GdSi–ZnSe(001) interface by r²SCAN with HSE06 band edges (remark: this method failed a lab check: a barrier's change between two contacts on one III–V crystal; this method failed a lab check: a barrier's change between two nitrides or other such compounds on Si or Ge; 4f levels left out) => electron barrier 0.566 eV, hole barrier 1.72 eV
P4/mbm Ta3B2(111)/P6_3/mmc Sr(10-10), lattice match 3 by r²SCAN+rVV10 => work of separation 2.32 J/m², shortest distance across 2.65 Å, contact potential 1.76 eV